DFT results

At the a study of an altermagnet's splitting in HSE06 (with r2SCAN's k-mesh correction) level, Na4Ni3AuF12 [P21/c, no. 14] (remark: from a coarse k-mesh) shows a mean altermagnetic splitting in HSE06 of 0.069 eV.